Calculated properties

tetragonal MoSc2O6 (I-42m) by HSE06+BSE -> binding energy of the lowest Q = 0 exciton 1.259 eV, lowest bright exciton energy 4.155 eV, RI at 589 nm (incl. excitons) 2.193
tetragonal AlInMgTe4 (I-4) by PET-OMAD-S (machine-learned potential) -> B0 21 GPa
V2Zr3S3Se7 (P3m1) by r2SCAN+D3(BJ) -> magnetic moment per atom 0.15 Bohr magnetons per atom
Fe5Co3Ni6 (Cm) by r2SCAN meta-GGA -> calculated band-gap energy 0.00 eV
hexagonal AlW2TiC2 (P63/mmc) by LAK -> mean density of states in a window of roughly ±0.4 eV centred on EF 0.410 states/eV per atom
SrTlO6Br (P312) by MN15-L -> calculated band-gap energy 1.87 eV
PbFBr, atomically thin sheet by GGA-PBEsol -> CBM depth below vacuum 4.14 eV
CoAu7 (I4/mmm) by SevenNet-0 (machine-learned potential) (remark: doubtful) -> formation enthalpy 0.16 eV per atom